DFT (PBEsol) predicts that Y4NO3 in Pm-3m has a bulk modulus of 169 GPa.

SevenNet-l3i5 (machine-learned potential) gives the iron nickel magnesium nitride FeNi2MgN in P4/mmm, no. 123 a bulk modulus of 145 GPa.

PET-OMAD-S (machine-learned potential) gives intermetallic Mg3Y2Hf in P4/mmm, no. 123 a bulk modulus of 49 GPa.

PET-OMat-S+D3(BJ) (machine-learned potential) gives Bi7SbSe12 in Pm, no. 6 a bulk modulus of 39 GPa.